Calculated properties

- tetragonal SiS2: evGW0@r²SCAN calculated energy band gap 4.81 eV
- Li2GeSe3 [Cc]: PET-OMAD-S (machine-learned potential) average volume per atom 23.2 Å³/atom
- MgTaPt2 [P4/mmm]: r2SCAN meta-GGA unit-cell parameter a 2.878 angstrom, c-axis length 7.648 angstrom, crystallographic density D_x 15.60 g/cc, ⟨d_NN⟩ 2.783 angstrom, mean Pt–neighbor distance (12 nearest neighbors) 2.821 angstrom
- TaMoIr4Co2 [C2], 2 + 2 superlattice: DFT (PBEsol) DOS near E_F (about ±0.4 eV) 0.674 states/eV per atom
- Ba4GeP [P4/mmm]: r²SCAN+SOC (remark: doubtful: it includes the strain energy of another functional's geometry) enthalpy of formation -0.82 eV atom⁻¹
- CaIrO3-type MgGeO3: HSE06 hybrid DFT enthalpy of formation -2.11 eV atom⁻¹; vs lab value: MgGeO3 (phase not stated): formation enthalpy -1208.3 kJ/mol (298 K)
- LuScH2Br4 [P-3m1], 2 + 2 superlattice: vdW-DF-C09 (remark: doubtful: it includes the strain energy of another functional's geometry) enthalpy of formation -1.89 eV atom⁻¹
- ordered Hf0.5Ti0.5CoB3 [Amm2], 1 + 1 superlattice: vdW-DF2 enthalpy of formation -0.54 eV atom⁻¹
- TiCo2Cu [P4/mmm]: MACE-MPA-0 (machine-learned potential) C44 131.0 GPa, polycrystalline Poisson's ratio ν (Hill average) 0.303, polycrystalline longitudinal sound velocity 6.207 km/s, S-wave velocity of the polycrystalline material 3.301 km/s, Debye temperature from elastic constants 480.1 K
- wolframite-type GaNbO4: r2SCAN meta-GGA enthalpy of formation -2.61 eV atom⁻¹
- Sb3TeS [P2/c], 2 + 2 superlattice: DFT (PBEsol) average volume per atom 28.3 Å³/atom
- ordered ZnS0.5Te0.5 [I-42d]: PET-OMat-S (machine-learned potential) average volume per atom 24.5 Å³/atom
- AgGaS2 [P-4m2]: r2SCAN meta-GGA enthalpy of formation -0.62 eV atom⁻¹; vs lab value: AgGaS2 (I-42d): formation enthalpy -302.8 kJ/mol (298 K, EMF)
- GaBiS [C2/m]: rSCAN (remark: doubtful: it includes the strain energy of another functional's geometry) enthalpy of formation -0.42 eV atom⁻¹
- RbBaP [F-43m]: vdW-DF-cx enthalpy of formation -0.66 eV atom⁻¹
- Ta2Mo2CoIrRh2 [Pmmm], 1 + 1 superlattice: HSE12 average volume per atom 14.5 Å³/atom
- Y2PdAl [Amm2]: PBEsol+DMFT largest persistent d-electron local moment in the paramagnet 0.000 μB, maximum equal-time d-shell moment 0.752 μB, quasiparticle mass enhancement 1.002
- Zn2C3 [C2/m]: PET-OMat-S (machine-learned potential) (remark: doubtful) average volume per atom 11.9 Å³/atom
- In2SeS, sheet: r²SCAN+D3(BJ) unit-cell parameter a 3.939 angstrom, ⟨d_NN⟩ 2.584 angstrom, out-of-plane distance between the outermost atoms 5.238 angstrom
- Nb2Ir3Ru3 [P-6m2], 1 + 1 superlattice: LAK calculated energy band gap 0.00 eV
- AgPtB [P-3m1], 4 + 4 superlattice: HISS calculated energy band gap 0.00 eV
- Zn2VSe4 [I-4]: optB88-vdW enthalpy of formation -0.58 eV atom⁻¹
- Zr2CuP2 [P63/mmc]: HSE06 hybrid DFT (remark: doubtful: the average over energy may be far from the value at the Fermi level itself, and can even change the other way) DOS near E_F (about ±0.4 eV) 0.349 states/eV per atom
- B2 Mo0.5W0.5, 1 + 1 superlattice: DFT-LDA average volume per atom 15.2 Å³/atom